Compound & Space group & System & Theory & Remark & Result \\
\hline
KTlSe$_3$ & Cmc2$_1$, No. 36 & - & DFT (LDA) & doubtful: it includes the strain energy of another functional's geometry & formation energy -0.5 eV per atom \\
trigonal CsSiO6I & P312 & - & PBE0+SOC & without LO-TO splitting & highest phonon wavenumber at q = 0 (without LO–TO splitting) 792 1/cm \\
Li2PbSnS2Se2 & C2 & - & DFT-r2SCAN & - & electron effective mass 0.48 mₑ \\
Rb$_4$H$_2$ClBr & P2/m, No. 10 & at 6 GPa & DFT-PBEsol & - & cell volume per atom 24 Å³/atom \\